[r2SCAN+rVV10 with HSE06 band edges] Pca21 ZrO2(100) on Cmcm Gd3NbO7(010) (remark: 4f levels left out): hole barrier from ZrO2 into Gd3NbO7 = -1.41 eV, electron barrier from Gd3NbO7 into ZrO2 = -0.169 eV
[r2SCAN+rVV10 with HSE06 band edges] Li3P(10-11)/BaSnO3(100) interface: hole barrier from Li3P into BaSnO3 = 2.25 eV, electron barrier from BaSnO3 into Li3P = 0.955 eV
[r2SCAN+rVV10 with HSE06 band edges] Sr3SiO(010)/BaS(100) interface: hole barrier from Sr3SiO into BaS = 3.01 eV, electron barrier from BaS into Sr3SiO = 0.628 eV
[r2SCAN+rVV10 with HSE06 band edges] Ba3P2O8(0001)/Bi2Te2S(0001) interface: hole barrier from Ba3P2O8 into Bi2Te2S = -0.304 eV, electron barrier from Bi2Te2S into Ba3P2O8 = 6.52 eV
[r2SCAN+rVV10 with HSE06 band edges] ZnSiAs2(100)/SnO(001) interface: hole barrier from ZnSiAs2 into SnO = -0.338 eV, electron barrier from SnO into ZnSiAs2 = 1.11 eV
[r2SCAN+rVV10 with HSE06 band edges] NdOBr(001)/orthorhombic perovskite BaTiO3(100) interface (remark: 4f levels left out): hole barrier from NdOBr into BaTiO3 = -1.04 eV, electron barrier from BaTiO3 into NdOBr = 0.938 eV
[r2SCAN+rVV10 with HSE06 band edges] HfSe3(001)/Ba3GeO(010) interface: hole barrier from HfSe3 into Ba3GeO = -0.359 eV, electron barrier from Ba3GeO into HfSe3 = -0.113 eV
[r2SCAN+rVV10 with HSE06 band edges] RuSe2(100)/cubic CdS(100) interface: hole barrier from RuSe2 into CdS = 0.766 eV, electron barrier from CdS into RuSe2 = -0.118 eV
[r2SCAN+rVV10 with HSE06 band edges] Fd-3m Y2Ti2O7(100) on I4/mmm Ca2ZnN2(001): hole barrier from Y2Ti2O7 into Ca2ZnN2 = -2.74 eV, electron barrier from Ca2ZnN2 into Y2Ti2O7 = 0.163 eV
[r2SCAN+rVV10 with HSE06 band edges] ZnV2O6(001)/SrCN2(01-12) interface: hole barrier from ZnV2O6 into SrCN2 = -0.876 eV, electron barrier from SrCN2 into ZnV2O6 = -1.70 eV
[r2SCAN+rVV10 with HSE06 band edges] CsAu(100)/monoclinic Ga2O3(100) interface: hole barrier from CsAu into Ga2O3 = 2.82 eV, electron barrier from Ga2O3 into CsAu = -0.283 eV
[r2SCAN+rVV10 with HSE06 band edges] hexagonal MoTe2(0001)/InBr(111) interface: hole barrier from MoTe2 into InBr = -0.570 eV, electron barrier from InBr into MoTe2 = -0.667 eV
[r2SCAN+rVV10 with HSE06 band edges] BaO2(110)/Ag2ZnSiO4(010) interface: hole barrier from BaO2 into Ag2ZnSiO4 = 0.585 eV, electron barrier from Ag2ZnSiO4 into BaO2 = 2.26 eV
[r2SCAN+rVV10 with HSE06 band edges] Cs2S(101)/La2Pd2O5(100) interface: hole barrier from Cs2S into La2Pd2O5 = 1.22 eV, electron barrier from La2Pd2O5 into Cs2S = 1.58 eV
[r2SCAN+rVV10 with HSE06 band edges] CaAgAs(10-10)/BaSnO3(100) interface: hole barrier from CaAgAs into BaSnO3 = 3.25 eV
[r2SCAN+rVV10 with HSE06 band edges] P21/m HfSe3(001) on F-43m ZnS(100), fit 2: hole barrier from HfSe3 into ZnS = 0.140 eV, electron barrier from ZnS into HfSe3 = -2.44 eV
[r2SCAN+rVV10 with HSE06 band edges] ZnCr2O4(100)/GaAs(100) interface: hole barrier from ZnCr2O4 into GaAs = -2.34 eV, electron barrier from GaAs into ZnCr2O4 = 0.606 eV
[r2SCAN+rVV10 with HSE06 band edges] CaGeN2(110)/Sb2Te3(0001) interface: hole barrier from CaGeN2 into Sb2Te3 = -0.501 eV, electron barrier from Sb2Te3 into CaGeN2 = 3.30 eV
[r2SCAN+rVV10 with HSE06 band edges] AlAs(110)/CdCN2(11-20) interface: hole barrier from AlAs into CdCN2 = 1.28 eV, electron barrier from CdCN2 into AlAs = -0.341 eV
[r2SCAN+rVV10 with HSE06 band edges] PbSe(100)/B4C(010) interface: hole barrier from PbSe into B4C = 1.47 eV, electron barrier from B4C into PbSe = -2.00 eV
[r2SCAN+rVV10 with HSE06 band edges] AlGaN2(100) [wurtzite (11-20)]/cubic ZnS(110) interface: hole barrier from AlGaN2 into ZnS = -0.0320 eV, electron barrier from ZnS into AlGaN2 = 0.953 eV
[r2SCAN+rVV10 with HSE06 band edges] Fm-3m LiBr(100) on I4/mcm Ba3TiS5(001): hole barrier from LiBr into Ba3TiS5 = -3.05 eV, electron barrier from Ba3TiS5 into LiBr = 0.882 eV
[r2SCAN+rVV10 with HSE06 band edges] GdTaO4(001)/MgSiN2(010) interface (remark: 4f levels left out): hole barrier from GdTaO4 into MgSiN2 = -0.751 eV, electron barrier from MgSiN2 into GdTaO4 = -0.737 eV
[r2SCAN+rVV10 with HSE06 band edges] P3121 GeO2(01-11) on P3121 Te(10-10), fit 2: hole barrier from GeO2 into Te = -4.16 eV, electron barrier from Te into GeO2 = 0.865 eV
[r2SCAN+rVV10 with HSE06 band edges] Tm2O2S(0001)/Ge2Sb2Te5(0001) interface (remark: 4f levels left out): hole barrier from Tm2O2S into Ge2Sb2Te5 = -1.22 eV, electron barrier from Ge2Sb2Te5 into Tm2O2S = 2.58 eV
[r2SCAN+rVV10 with HSE06 band edges] ZnPdF6(0001)/SnO2(100) interface: hole barrier from ZnPdF6 into SnO2 = 0.661 eV, electron barrier from SnO2 into ZnPdF6 = 1.71 eV
[r2SCAN+rVV10 with HSE06 band edges] InGaN2(010) [wurtzite (10-10)]/trigonal SiO2(10-10) interface: hole barrier from InGaN2 into SiO2 = 2.76 eV, electron barrier from SiO2 into InGaN2 = -3.51 eV
[r2SCAN+rVV10 with HSE06 band edges] PbTe(110)/ZnSe(110) interface: hole barrier from PbTe into ZnSe = 0.926 eV, electron barrier from ZnSe into PbTe = -1.03 eV
[r2SCAN+rVV10 with HSE06 band edges] GaP(110)/zinc-blende BN(110) interface: hole barrier from GaP into BN = 1.62 eV, electron barrier from BN into GaP = -1.96 eV
[r2SCAN+rVV10 with HSE06 band edges] CaHI(001)/PbSe(100) interface: hole barrier from CaHI into PbSe = -2.09 eV, electron barrier from PbSe into CaHI = 1.51 eV
[r2SCAN+rVV10 with HSE06 band edges] Bi2O2Se(101)/Si(100) interface, coincidence cell 4: hole barrier from Bi2O2Se into Si = -0.706 eV, electron barrier from Si into Bi2O2Se = -0.873 eV
[r2SCAN+rVV10 with HSE06 band edges] SrS(100)/PtGeSe(010) interface: hole barrier from SrS into PtGeSe = -0.201 eV, electron barrier from PtGeSe into SrS = 2.32 eV